Simulation summary

When ZrPdAgIn (F-43m) is calculated with r²SCAN, the average volume per atom is 18.5 Å3/atom.
When tetragonal Na₂Pt₂In (P4/mbm) is calculated with r²SCAN, the average volume per atom is 21.3 Å3/atom.
When monoclinic MgGe₂F₆ (C2/c) is calculated with r²SCAN, the average volume per atom is 19.5 Å3/atom.
We ran r²SCAN on hexagonal Li₃Ca₂Ni₃N₃ (P6̄2m) and found that its density ρ is 3.31 g cm⁻³, its energy above the convex hull of competing phases is 47 meV atom⁻¹, its energy of cohesion is 3.91 eV per atom and its N(E_F) is 0.33 per eV per atom.
When BeHCl (Cmc21) (start: r²SCAN) is calculated with G0W0 from r²SCAN, the smallest vertical quasi-particle gap at the G₀W₀ level with an r²SCAN reference is 8.93 eV and the direct QP gap minus fundamental QP gap (G_0W_0 from r2SCAN) is 0.21 eV.
We ran r²SCAN+rVV10 on tetragonal RbIn₂Br₆ (P4̄) and found that its formation enthalpy is -1.19 eV per atom.
When monoclinic NaLa₂IrO₆ (P2₁/c) is calculated with GGA-PBE, the density ρ is 7.13 g cm⁻³, the energy above the convex hull of competing phases is -28 meV atom⁻¹, the energy of cohesion is 5.83 eV per atom and the N(E_F) is 0.54 per eV per atom.
When orthorhombic KCuThS₃ (Cmcm) is calculated with r²SCAN, the density ρ is 4.75 g cm⁻³, the energy above the convex hull of competing phases is -30 meV atom⁻¹ and the energy of cohesion is 4.95 eV per atom.
When monoclinic Nb₅MoN₃ (Cm) is calculated with r²SCAN, the net magnetization is 0.00 μB per atom.
When tetragonal BaPdF₄ (P4₂/mmc) is calculated with r²SCAN+rVV10, the calculated bandgap energy is 1.10 eV.
When Ti3AlN (Pm-3m) is calculated with r²SCAN, the incompressibility is 174 GPa.
We ran r²SCAN+rVV10 on U2CSe2 (Pnma) and found that its max. atomic moment is 2.11 Bohr magnetons, its μ_0M_s is 0.45 T, its Fermi-level spin polarization magnitude is 100 % and its energy gain of the FM state over the most stable alternative spin configuration is 24 meV per magnetic atom.
When tetragonal Rb₇Ni₂F₁₁ (I4/mmm) is calculated with r²SCAN+U, the density ρ is 4.22 g cm⁻³ and the energy above the convex hull of competing phases is 11 meV atom⁻¹.
We ran r²SCAN on tetragonal SrBeSiO₄ (I4̄) and found that its density ρ is 3.57 g cm⁻³, its energy above the convex hull of competing phases is 3 meV atom⁻¹ and its energy of cohesion is 6.27 eV per atom.
When NiAs-type AlAs (P63/mmc) is calculated with r²SCAN, the net magnetization is 0.00 μB per atom.
When Sc2W15Au3 (P4/mmm) is calculated with GGA-PBE, the net magnetization is 0.00 μB per atom.
When rhombohedral BiAlO₃ is calculated with rev-vdW-DF2, the net magnetization is 0.00 μB per atom.
When K2Ti5O8N2 (Cm) is calculated with r²SCAN+rVV10, the energy above the convex hull of competing phases is 32 meV atom⁻¹ and the energy of cohesion is 6.27 eV per atom.
When hexagonal aluminum metaborate (P6₃mc) is calculated with r²SCAN, the formation enthalpy is -2.69 eV per atom.
When MnF3 (Immm) is calculated with r²SCAN+U, the density ρ is 3.77 g cm⁻³, the energy above the convex hull of competing phases is 117 meV atom⁻¹ and the N(E_F) is 0.22 per eV per atom. Experimentally, MnF3 (triclinic, distorted rhombohedral, P-1) has a density of 3.66 g/cm³ (powder, X-ray diffraction).
When rhombohedral Tl₂Sn₂S₅ (R3) is calculated with r²SCAN, the net magnetization is 0.00 μB per atom.
We ran r²SCAN on YCo2In (Pmma) and found that its average volume per atom is 18.2 Å3/atom.
We ran HSE on triclinic CsS₂O₆F (P1) and found that its formation enthalpy is -1.58 eV per atom.
We ran r²SCAN+U+rVV10 on Be3Cr2F12 (R-3) and found that its density ρ is 3.52 g cm⁻³ and its energy above the convex hull of competing phases is 35 meV atom⁻¹.